Crystal	Symmetry	Case	Method	Remark	Result
In3GaAl3N7	R3m	point defect S_N (site 3 of 7), substituted fraction x = 1/21	r2SCAN	-	calculated maximum gap around the Fermi energy 0.613 eV; calculated ε(lowest unoccupied) − ε(highest occupied) 0.000 eV
LaCrCl5F	I4mm	-	r2SCAN+rVV10	doubtful	me* 1.04 m0
SrSbO2Cl	P21/m	(010) surface, 8.3 Å film	SCAN+rVV10	-	electron affinity (EA) 2.2 eV
Ca2AlSi	Amm2	(010) face, 15.5 Å thick film	HSE06	-	calculated electronic band gap 0.0 eV
LaRuCoB2	I-4m2	neutral point defect Co_Ru, simulation box of 25 atoms	PBEsol	-	mean density of states in a window of roughly ±0.4 eV centred on EF 0.435 states/eV per atom
Zr3TaSi4C8	P1	-	PBEsol	-	cell volume per atom 12 Å3/atom
Au2Zn2In	I4/mmm	(101) face, 10.7 Å thick film	r2SCAN+D3(BJ)+SOC	-	WF 4.3 eV
Y8As4PSe3	R-3m	neutral point defect Se_As (site 2 of 2), pure-element reservoirs, 32-atom supercell	r2SCAN	-	formation energy -0.3 eV
Mo2SeTe3	P1	I substituting for Se (site 1 of 2), 1 in 4	r2SCAN+rVV10	-	calculated maximum gap around the Fermi energy 0.421 eV; calculated ε(lowest unoccupied) − ε(highest occupied) 0.000 eV
Pd5Au4Bi	P4/mmm	(110) surface, 4.7 Å film	r2SCAN	-	average nearest-neighbor distance 2.749 Å; distance between the top and bottom atomic planes of the slab 3.069 Å; minimum interatomic distance 2.731 Å
Cd6SSeTe4	P3m1	neutral Cd vacancy (site 6 of 6), 36-atom cell	LDA	doubtful	total magnetization of the cell 0.000 μ_B
MgNi4As2	P4_2/mnm	(001) face, 9.1 Å thick film	OFR2	doubtful: it includes the strain energy of another functional's geometry	surface energy per unit area 1.5 J/m^2
ZrCo2Ni4	I4/mmm	(101) surface, 11.0 Å film	PBEsol	-	mean density of states in a window of roughly ±0.2 eV centred on EF 1.211 states/eV per atom; spin polarization ratio near the Fermi energy -48.78 %; highest spin magnetic moment among all atomic sites 1.674 μ_B
Ta4CoSi	P4/mcc	neutral point defect He_i, pure-element reservoirs, 24-atom supercell	r2SCAN	-	formation energy 3.9 eV
IrRuO4	P2_1/c	-	LDA	doubtful: it includes the strain energy of another functional's geometry	formation energy referenced to the Pa-3 phases of RuO2 and IrO2 -12.68 meV atom⁻¹
Ba2AuSe	Cmcm	(001) face, 11.8 Å thick film	HISS	-	WF 2.2 eV
Y3Fe8Ni	R-3m	neutral Y vacancy (20-fold site), 36-atom cell	r2SCAN	-	avg. 1NN radial relaxation around the defect (+ outward, − inward) -0.093 Å; maximum host-atom displacement 0.684 Å
SiGe	R3m	neutral Si-on-Ge antisite (site 4 of 8), 48-atom cell	r2SCAN	-	avg. 1NN radial relaxation around the defect (+ outward, − inward) -0.034 Å; maximum host-atom displacement 0.035 Å
LuVO3	Pnma	(100) face, 11.1 Å thick film	vdW-DF2	-	mean density of states in a window of roughly ±0.2 eV centred on EF 0.415 states/eV per atom; spin polarization ratio near the Fermi energy 99.98 %; highest spin magnetic moment among all atomic sites 1.774 μ_B
YAgAl2	C2/m	neutral Y vacancy (16-fold site), 36-atom cell	r2SCAN+rVV10	-	mean density of states in a window of roughly ±0.4 eV centred on EF 0.455 states/eV per atom
FePt4Ni7	P-1	-	PBEsol	-	mean density of states in a window of roughly ±0.4 eV centred on EF 1.251 states/eV per atom; spin polarization ratio near the Fermi energy -42.28 %; highest spin magnetic moment among all atomic sites 2.917 μ_B
Ta2Si	I4/mcm	vanadium dopant on a Si site, substituted fraction x = 1/8	PBEsol	-	substitutional energy 2.3 eV
Ba2OHI	C2/m	(100) face, 6.1 Å thick film	PBEsol	-	surface energy per unit area 0.3 J/m^2
Eu5Pd2	C2/c	(001) surface, 7.6 Å film	r2SCAN	-	WF 2.8 eV